Calculations on CH₂C(C)OH(ads) on Ir(100) with rev-vdW-DF2 yield a shortest C–Ir bond length between adsorbate and surface of 2.02 Å, a longest C-C bond length in the adsorbate of 1.45 Å, a carbon–hydrogen bond length in the adsorbate of 1.09 Å, a carbon–oxygen bond length in the adsorbate of 1.34 Å and an oxygen–hydrogen bond length in the adsorbate of 0.99 Å.